compound	space group	theory	result
SnRuIrO₆ (tin ruthenium iridium oxide)	P4₂nm, No. 102	r²SCAN	magnetization 0.12 T
orthorhombic CoSe2	Pnnm	r²SCAN	magnetization 0.22 T; degree of spin polarisation at the Fermi energy 100 %
MnNi₇Bi₂As₂ (manganese nickel bismuth arsenide)	I4/mmm, No. 139	r²SCAN	magnetization 0.26 T; degree of spin polarisation at the Fermi energy 14 %
Sr₂Ca intermetallic	Cmcm, No. 63	r²SCAN	magnetization 0.001 T; degree of spin polarisation at the Fermi energy -42 %